Calculated properties

crystal; system; functional; remark; ΔWF upon coating (vacuum-level offset, band bending not included) [eV]
bare anatase TiO2(101); ordered monolayer of the phosphonic acid C12H24F3O3P (R-PO(OH)2 → RPO3H* + H*, R = 12,12,12-trifluorododecyl, H* on a surface anion), 3.88 molecules per nm², 3 per cell; optB88-vdW on rev-vdW-DF2 geometries; "this kind of calculation missed its lab check; such changes were mostly too negative; protons moved, so the layer isn't quite the equation's product"; -0.43